DFT results

We ran PBEsol on Mg incorporated on the Ag sublattice in Rb₂AgFeF₆ in #225 (substitution level 1/4) (remark: not the ground state; doubtful) and found that its ΔE_sub is -5.27 eV. When Bi incorporated on the Se sublattice in NaCl-type cadmium selenide (substitution level 1/16) is calculated with BEEF-vdW, the ΔE_sub is 1.90 eV.